According to HSE06, the Sr_Hf–Zr_Hf center in monoclinic HfO2 (P21/c) (remark: the host may rearrange around Sr_Hf(0)) has a binding energy of the complex (> 0 is attractive) for neutral defects of -0.45 eV.